Calculated properties

crystal	symmetry	functional	result
ScMg2CBi	P4/mmm	r2SCAN meta-GGA	N(EF) including spin-orbit coupling 0.09 per eV per atom
Ac5TlAl5	P-6m2	r2SCAN meta-GGA	average Bader charge of Ac 1.15 e; average Bader charge of Tl -1.87 e; average Bader charge of Al -0.78 e
GePtSc	Pnma, no. 62	r2SCAN meta-GGA	N_3d(EF) of Sc in states/(eV·Sc atom) 0.53; N_5d(EF) of Pt in states/(eV·Pt atom) 0.18; N_4s(EF) of Ge in states/(eV·Ge atom) 0.018; N_4p(EF) of Ge in states/(eV·Ge atom) 0.27
ZrRhSb	F-43m	r2SCAN + SOC	band gap Eg including spin-orbit coupling (r2SCAN) 1.25 eV
AgCu7	P4/mmm, no. 123	r2SCAN meta-GGA	interband contribution to ε2 at 0.5 eV 14; interband contribution to ε2 at 0.75 eV 3.9; interband contribution to ε2 at 1 eV 1.6; interband contribution to ε2 at 1.25 eV 0.76; interband contribution to ε2 at 1.5 eV 0.46; interband contribution to ε2 at 2 eV 7.0
Al5Au2La	Immm, no. 71	r2SCAN meta-GGA	interband contribution to ε2 at 3 eV 19; interband contribution to ε2 at 5 eV 6.1
Ba2Ge5Zn3	Ibam, no. 72	r2SCAN meta-GGA	⟨ε2^inter⟩ (800–2500 nm) 32
Au4Cu8Ge	Pmm2, no. 25	r2SCAN meta-GGA	interband contribution to ε2 at 0.5 eV 168; interband contribution to ε2 at 0.75 eV 75; interband contribution to ε2 at 1 eV 42; interband contribution to ε2 at 1.25 eV 27; interband contribution to ε2 at 1.5 eV 15; interband contribution to ε2 at 2 eV 10
C9H4MnN2O4	P2_1/c, no. 14	r2SCAN+rVV10	average Bader volume of Mn 11.8 Å^3; average Bader volume of C 8.5 Å^3; average Bader volume of O 15.6 Å^3; average Bader volume of N 14.6 Å^3; average Bader volume of H 4.5 Å^3
BaCoO5Sm2	Immm, no. 71	r2SCAN+U	average Bader volume of Ba 23.8 Å^3; average Bader volume of Sm 15.2 Å^3; average Bader volume of Co 8.9 Å^3; average Bader volume of O 13.5 Å^3
C2IrN7Sr6	P2_12_12, no. 18	r2SCAN meta-GGA	average Bader charge of Sr 1.48 e; average Bader charge of Ir -0.32 e; average Bader charge of C 1.58 e; average Bader charge of N -1.67 e
AmO6Ra2Sb	R-3m, no. 166	r2SCAN shifted to the HSE06 gap	long-wavelength refractive index 1.98; high-frequency dielectric constant 3.92; refractive index at a wavelength of 589 nm 2.04; direct absorption edge (α = 1 μm⁻¹) 2.73 eV; computed blueshift of the absorption onset from the bandgap 0.07 eV; direct absorption edge (α = 10 μm⁻¹) 3.16 eV